Calculated properties

PBE predicts that CaMgTe4 (P21/c) has a minimum optical phonon frequency ω_min at the Γ point (imaginary modes negative) of 34.93 cm^-1.
optB88-vdW gives CuLiO₂ (#12) (at 5 gigapascals) a minimum optical phonon frequency ω_min at the Γ point (imaginary modes negative) of 208.3 cm^-1.
LDA gives SbNbC₂ (#160) a minimum optical phonon frequency ω_min at the Γ point (imaginary modes negative) of 76.29 cm^-1.
PBEsol predicts that SrHfO3 (R3m) has a minimum optical phonon frequency ω_min at the Γ point (imaginary modes negative) of 10.40 cm^-1.
r2SCAN+D3(BJ)-ATM predicts that PtS₂ (platinum(IV) sulfide) (#164) (remark: doubtful: it relaxed to a cell whose proportions differ from the given one's by over 8%) has a minimum optical phonon frequency ω_min at the Γ point (imaginary modes negative) of 305.0 cm^-1.
r²SCAN predicts that In2GaPSb2 (I-4m2) (-1% uniaxial strain along [001]) has a minimum optical phonon frequency ω_min at the Γ point (imaginary modes negative) of 48.25 cm^-1.
PBE predicts that a sheet of InS (+1.5% biaxial strain in its plane) has a minimum optical phonon frequency ω_min at the Γ point (imaginary modes negative) of 42.84 cm^-1.
PET-OMAD-S (machine-learned potential) predicts that PbSnGe₂ (#25) (-2.4% biaxial strain in (100), no Poisson relaxation) has a minimum optical phonon frequency ω_min at the Γ point (imaginary modes negative) of 27.36 cm^-1.
GFN1-xTB (tight binding) gives IrRu₃O₈ (#10) a minimum optical phonon frequency ω_min at the Γ point (imaginary modes negative) of 105.0 cm^-1.
PET-OMat-S (machine-learned potential) predicts that MgZn4Se5 (R3m) has a minimum optical phonon frequency ω_min at the Γ point (imaginary modes negative) of 33.64 cm^-1.
PBEsol predicts that CdMg₃S₄ (#215) has a minimum optical phonon frequency ω_min at the Γ point (imaginary modes negative) of 78.52 cm^-1, a direction-averaged optical dielectric constant of 4.563, a zero-frequency electronic refractive index (directional average) of 2.136 and a refractive index difference n_e − n_o of 0.000.
PBEsol gives alpha-bismuth (under biaxial strain of -1.5% in the (0001) plane) a minimum optical phonon frequency ω_min at the Γ point (imaginary modes negative) of 72.76 cm^-1.